DFT results

Calculations on the reaction [S]* + HfCpCl3 → Cl* + [S]Hf(C5H5)Cl2* (HfCpCl3 = trichloro(cyclopentadienyl)hafnium) at a full inhibitor layer of butanethiol (bound by BuSH → C4H9* + S* + ½ H2; 2.7 per nm²) on clean W(110) (1.48 nm² surface unit cell, gas-phase pressure of 10 Pa) with transition-state theory on optB88-vdW//r2SCAN+rVV10 (remark: not checked against measurements; an unconfirmed saddle; the top may be a constrained point on the way into the layer; with estimated vibrations) yield a log10 of the rate constant of the reaction from the adsorbed state in s⁻¹ (250 °C) of 6.2.

With transition-state theory on HSE06-D3(BJ)//r2SCAN+rVV10, we obtain for the reaction O-[C4H12NSi]* + HfCp2Me2 → O-Hf(C5H5)2Me* + [C4H12NSi]Me (HfCp2Me2 = bis(cyclopentadienyl)dimethylhafnium) at a full inhibitor layer of bis(dimethylamino)dimethylsilane (bound by SiMe2(NMe2)2 + H* → SiC4H12N* + C2H7N; 1.7 per nm²), less one molecule per cell, on amorphous HfO2 with 6.7 OH/nm² (1.19 nm² surface unit cell, gas-phase pressure of 10 Pa) (remark: not checked against measurements; an unconfirmed saddle; one patch of a glass that a learned potential made; other bonds change too; with estimated vibrations) a log10 of the rate constant of the reaction from the adsorbed state in s⁻¹ (250 °C) of -17.6.

Calculations on the reaction [C4H8O]H* + HfCl4 → [C4H8O]HfCl3* + HCl at a full inhibitor layer of butanal (bound by butanal + H* → C4H9O*; 3.0 per nm²), less one molecule per cell, on hydroxylated monoclinic ZrO2(-111) with 4.5 bridging OH nm⁻² (1.33 nm² surface unit cell, gas-phase pressure of 10 Pa) with transition-state theory on ωB97M-V//r2SCAN+rVV10 (remark: not checked against measurements; an unconfirmed saddle; with estimated vibrations) yield a log10 of the rate constant of the reaction from the adsorbed state in s⁻¹ (250 °C) of -11.0.

With transition-state theory on rev-vdW-DF2//r2SCAN+rVV10, we obtain for the reaction [C5H7O2]* + Ru(EtCp)2 → EtCp* + [C5H7O2]Ru(EtCp)* (Ru(EtCp)2 = bis(ethylcyclopentadienyl)ruthenium) at a full inhibitor layer of acetylacetone (enol) (bound by Hacac → C5H7O2* + ½ H2; 3.3 per nm²) on clean Mo(110) (1.54 nm² surface unit cell, gas-phase pressure of 10 Pa) (remark: not checked against measurements; from a constrained structure, not a true saddle; with estimated vibrations) a log10 of the rate constant of the reaction from the adsorbed state in s⁻¹ (250 °C) of -37.9.

With transition-state theory on rev-vdW-DF2//r2SCAN+rVV10, we obtain for the reaction Ru(tmm)(CO)3 → Ru(tmm)(CO)3* (between the inhibitors; Ru(tmm)(CO)3 = tricarbonyl(trimethylenemethane)ruthenium) at a full inhibitor layer of 1,2,4-triazole (bound by triazole → C2H3N3*; 3.8 per nm²), less one molecule per cell, on clean Ru(0001) (1.57 nm² surface unit cell, gas-phase pressure of 10 Pa) (remark: not checked against measurements; from a constrained structure, not a true saddle; the inhibitors move aside, over an unknown barrier; the top may be a constrained point on the way into the layer; with estimated vibrations) a log10 of the rate constant of the reaction from the adsorbed state in s⁻¹ (250 °C) of 9.5.

With transition-state theory on HSE06-D3(BJ)//r2SCAN+rVV10, we obtain for the reaction RuO4 → RuO4(H)* (in which the surface's Si-H bond parts, with what it took from the surface in brackets) on (0001)-oriented β-Si3N4 surface exposing 6.0 Si-H sites/nm² and 6.0 NH sites/nm² (1.50 nm² surface unit cell, gas-phase pressure of 10 Pa) (remark: r2SCAN+rVV10 missed its lab check on sticking probabilities; an electron probably moves on adsorption; the path was followed in a higher electronic state; with estimated vibrations) a log10 of the rate constant of the reaction from the adsorbed state in s⁻¹ (250 °C) of 9.6.

With transition-state theory on optB88-vdW//r2SCAN+rVV10, we obtain for the reaction BuCN → C5H8N* + H* (by C-H scission, with the H going to the surface's N; BuCN = pentanenitrile) on clean TiN (100) facet (1.16 nm² surface unit cell, gas-phase pressure of 10 Pa) (remark: r2SCAN+rVV10 missed its lab check on sticking probabilities; with estimated vibrations) a log10 of the rate constant of the reaction from the adsorbed state in s⁻¹ (250 °C) of 2.0.

With transition-state theory on ωB97M-V//r2SCAN+rVV10, we obtain for the reaction [C2H3O2]* + AlMe3 → Me* + [C2H3O2]AlMe2 (AlMe3 = trimethylaluminium) at a full inhibitor layer of acetic acid (bound by AcOH + OH* → C2H3O2* + H2O; 3.4 per nm²), less one molecule per cell, on amorphous SiO2 with 4.1 OH/nm² (1.45 nm² surface unit cell, gas-phase pressure of 10 Pa) (remark: not checked against measurements; from a constrained structure, not a true saddle; one patch of a glass that a learned potential made; the slab has a lower form; with estimated vibrations) a log10 of the rate constant of the reaction from the adsorbed state in s⁻¹ (250 °C) of 2.1.

Calculations on the reaction W(CO)6 → W(CO)5* + CO at a full inhibitor layer of aniline (bound by aniline + OH* → C6H6N* + H2O; 4.5 per nm²) on amorphous Al2O3 with 7.2 OH/nm² (1.11 nm² surface unit cell, gas-phase pressure of 10 Pa) with transition-state theory on optB88-vdW//r2SCAN+rVV10 (remark: not checked against measurements; from a constrained structure, not a true saddle; one patch of a glass that a learned potential made; the slab has a lower form; with estimated vibrations) yield a log10 of the rate constant of the reaction from the adsorbed state in s⁻¹ (250 °C) of -58.1.

Calculations on the reaction N-H* + Mo(C6H6)2 → N-Mo(C6H6)(C6H6·H)* on AlN(0001) surface terminated by NH2 on three quarters of the top Al and by NH3 on the remaining quarter (1.00 nm² surface unit cell, gas-phase pressure of 10 Pa) with transition-state theory on rev-vdW-DF2//r2SCAN+rVV10 (remark: this method missed its lab check on sticking probabilities; a lower path may exist; an upper limit; the polar slab has an unscreened field; with estimated vibrations) yield a log10 of the rate constant of the reaction from the adsorbed state in s⁻¹ (250 °C) of -20.9.

Calculations on the reaction Mo(cht)(CO)3 → Mo(cht)(CO)2* + CO* (Mo(cht)(CO)3 = tricarbonyl(cycloheptatriene)molybdenum) on bare Cu(111) (0.88 nm² cell, gas at 10 Pa) with transition-state theory on optB88-vdW//r2SCAN+rVV10 (remark: r2SCAN+rVV10 missed its lab check on sticking probabilities; a higher saddle may lie on the way; the adsorbed molecule has a nearly broken bond) yield a log10 of the rate constant of the reaction from the adsorbed state in s⁻¹ (250 °C) of 8.9.

With transition-state theory on HSE06-D3(BJ)//r2SCAN+rVV10, we obtain for the reaction Si-H* + SiMe3(NMe2) → Si-SiMe3* + HNMe2 (SiMe3(NMe2) = (dimethylamino)trimethylsilane) on NH2/H-terminated Si(100)-(2×1) (one of each per dimer, all NH2 on the same side of the dimer row) (1.18 nm² surface unit cell, gas-phase pressure of 10 Pa) (remark: r2SCAN+rVV10 missed its lab check on sticking probabilities; a higher saddle may lie on the way; the saddle covers only part of the step; with estimated vibrations) a log10 of the rate constant of the reaction from the adsorbed state in s⁻¹ (250 °C) of -3.6.

With transition-state theory on optB88-vdW//r2SCAN+rVV10, we obtain for the reaction HfCl4 → HfCl3* + Cl* at a full inhibitor layer of acetic acid (bound by AcOH + OH* → C2H3O2* + H2O; 3.8 per nm²), less one molecule per cell, on disordered RuO2 layer on Ru(0001), with 3.8 OH per nm² (a model of ruthenium's native oxide) (1.57 nm² cell, gas at 10 Pa) (remark: not checked against measurements; its electronic state is in doubt; one patch of a glass that a learned potential made; the reference layer relaxed to a lower form; with estimated vibrations) a log10 of the rate constant of the reaction from the adsorbed state in s⁻¹ (250 °C) of 8.9.

With transition-state theory on rev-vdW-DF2//r2SCAN+rVV10, we obtain for the reaction Ru(EtCp)2 → Ru(EtCp)* + EtCp* (Ru(EtCp)2 = bis(ethylcyclopentadienyl)ruthenium) at a full inhibitor layer of 3-hexyne (bound by hexyne → C6H9* + ½ H2; 3.4 per nm²) on bare Co(0001) (1.47 nm² cell, gas at 10 Pa) (remark: not checked against measurements; a surface atom is drawn up, over an unknown barrier; from a constrained structure, not a true saddle; with estimated vibrations) a log10 of the rate constant of the reaction from the adsorbed state in s⁻¹ (250 °C) of -44.0.

Calculations on the reaction [C6H5N]H* + Hf(NMe2)4 → [C6H5N]Hf(NMe2)3* + HNMe2 (Hf(NMe2)4 = tetrakis(dimethylamido)hafnium) at a full inhibitor layer of aniline (bound by aniline + OH* → C6H6N* + H2O; 2.7 per nm²), less one molecule per cell, on amorphous TiO2 with 4.1 OH/nm² (1.46 nm² surface unit cell, gas-phase pressure of 10 Pa) with transition-state theory on HSE06-D3(BJ)//r2SCAN+rVV10 (remark: not checked against measurements; one patch of a glass that a learned potential made; with estimated vibrations) yield a log10 of the rate constant of the reaction from the adsorbed state in s⁻¹ (250 °C) of -2.4.

Calculations on the reaction Mo(NtBu)2(NMe2)2 → Mo(NtBu)(NMe2)2* + NtBu* (Mo(NtBu)2(NMe2)2 = bis(tert-butylimido)bis(dimethylamido)molybdenum) on bare C54-TiSi2(001) (1.57 nm² cell, gas at 10 Pa) with transition-state theory on rev-vdW-DF2//r2SCAN+rVV10 (remark: this method missed its lab check on sticking probabilities; a lower path may exist; includes a rearrangement of the surface; other bonds change too; the adsorbed molecule has a nearly broken bond; the slab has a lower form; with estimated vibrations) yield a log10 of the rate constant of the reaction from the adsorbed state in s⁻¹ (250 °C) of 12.6.

Calculations on the reaction Ru(tmm)(CO)3 → Ru(tmm)(CO)2* + CO (Ru(tmm)(CO)3 = tricarbonyl(trimethylenemethane)ruthenium) at a full inhibitor layer of acetic acid (bound by AcOH + OH* → C2H3O2* + H2O; 3.9 per nm²), less one molecule per cell, on amorphous Ta2O5 with 4.7 OH per nm² (1.27 nm² cell, gas at 10 Pa) with transition-state theory on rev-vdW-DF2//r2SCAN+rVV10 (remark: not checked against measurements; from a constrained structure, not a true saddle; one patch of a glass that a learned potential made; the slab has a lower form; with estimated vibrations) yield a log10 of the rate constant of the reaction from the adsorbed state in s⁻¹ (250 °C) of -6.8.